Calculations on Ti₃Ni₂Pt₃Co [Imm2, #44] with PBEsol yield a formation enthalpy of -0.14 eV/atom.

With MACE-MPA-0 (machine-learned potential), we obtain for InBAs₂ [R3m, #160] a formation enthalpy of 0.24 eV/atom.

With SOGGA11, we obtain for CrGa₂TeO₈ [Cmmm, #65] (remark: doubtful: it includes the strain energy of another functional's geometry) a formation enthalpy of -1.19 eV/atom.

Calculations on SnZrPtSe₆ [P312, #149] with rev-vdW-DF2 yield a formation enthalpy of -0.61 eV/atom.